r²SCAN molecular dynamics gives the recoil ejection of F from the surface of reconstructed bare monoclinic HfO₂(001) with 5.7 nm⁻² of O sites then each taken by 2 F (kick along the outward normal to the F atom, which has 1 F-Hf bond to the surface and is outermost, 1.06 nm² cell at 0 K) (remark: not checked against measurements; the fragment may still share charge with the slab where its flight was stopped) a recoil energy threshold of 7.82 eV and an Eth(recoil)/E_removal(frozen atoms) of 1.07.
r²SCAN molecular dynamics gives the recoil ejection of H from the surface of slab of Si(100)-(2×1) with each dimer atom capped by one H and HCl subsequently added at an areal density of 3.4 nm⁻² (kick along the outward normal to the H atom, which has 1 H-Si bond to the surface and lies 2.10 Å below the highest atom, 1.18 nm² cell at 0 K) (remark: this method missed its lab check on differences between elements' cohesive energies) a recoil energy threshold of 3.61 eV and an Eth(recoil)/E_removal(frozen atoms) of 1.03.